Task: estimate the DD-PBE0 on HSE06 geometries result for N on O's site next to a vacancy of Al in theta-Al2O3 (space group C2/m) (charge -1, spin 1/2, on the Al site with 4 O at a mean 1.77 Å and the O site with 3 Al at a mean 1.79 Å, about C1 symmetry, nucleus: O with 4 Al at 1.90 to 1.95 Å, 2.59 Å from the atom with the most spin) (remark: this charge is never the stable one).
Answer: ¹⁷O hyperfine coupling (Axx + Ayy + Azz)/3 -9.14 MHz, anisotropic ¹⁷O hyperfine coupling constant b (A∥ = a + 2b) -3.22 MHz, CQ(¹⁷O) 2.76 MHz and atomic spin population (Voronoi partitioning) 0.017 electrons

Q: What does PBEsol on HSE06 geometries give for the germanium–fluorine complex (Ge_Y–F_O) in bixbyite Y2O3 (charge -1, spin 1/2, on the Y site with 6 O at a mean 2.28 Å, about C1 symmetry, nucleus: O with 1 Ge at 1.89 Å and 3 Y at 2.25 to 2.40 Å, 1.89 Å from the atom with the most spin)?
A: The ¹⁷O hyperfine coupling (Axx + Ayy + Azz)/3 is 0.20 MHz, the anisotropic ¹⁷O hyperfine coupling constant b (A∥ = a + 2b) is -6.30 MHz, the CQ(¹⁷O) is -2.71 MHz and the atomic spin population (Voronoi partitioning) is 0.050 electrons.

Q: What does HSE06 hybrid DFT give for the nitrogen–tin complex (N_i–Sn_Hf) in baddeleyite-type HfO2 (charge 0, spin 1/2, about C1 symmetry, nucleus: O with 1 Sn at 2.02 Å and 2 Hf at 2.02 to 2.13 Å, 2.76 Å from the atom with the most spin)?
A: The ¹⁷O hyperfine coupling (Axx + Ayy + Azz)/3 is -9.12 MHz, the anisotropic ¹⁷O hyperfine coupling constant b (A∥ = a + 2b) is -3.40 MHz, the CQ(¹⁷O) is -2.66 MHz, the asymmetry parameter η is 0.49, the atomic spin population (Voronoi partitioning) is 0.019 electrons and the s-orbital spin population in the atom's PAW sphere is 0.001 electrons.

Task: estimate the PBEsol on HSE06 geometries result for the vacancy–lanthanum complex (V_O–La_Hf) in HfZrO4 (space group Pc, monoclinic) (polar orthorhombic phase, Hf and Zr in alternate (001) planes, charge -2, spin 1/2, on the O site with 2 Hf and 1 Zr at a mean 2.11 Å, about C1 symmetry, nucleus: O with 2 Hf at 2.12 to 2.23 Å and 2 Zr at 2.17 to 2.19 Å, 2.19 Å from the atom with the most spin).
Answer: ¹⁷O hyperfine coupling (Axx + Ayy + Azz)/3 -2.65 MHz, anisotropic ¹⁷O hyperfine coupling constant b (A∥ = a + 2b) -3.77 MHz, CQ(¹⁷O) 0.94 MHz and atomic spin population (Voronoi partitioning) 0.048 electrons

Task: estimate the r2SCAN on HSE06 geometries result for Co on Zr's site in monoclinic ZrO2 (space group P21/c) (charge -1, spin 2, about C1 symmetry, nucleus: O with 3 Zr at 2.12 to 2.25 Å and 1 Co at 2.30 Å, 2.3 Å from the atom with the most spin) (remark: in a test radical the isotropic part was over 25% off the all-electron value).
Answer: ¹⁷O hyperfine coupling (Axx + Ayy + Azz)/3 -8.60 MHz and anisotropic ¹⁷O hyperfine coupling constant b (A∥ = a + 2b) -2.76 MHz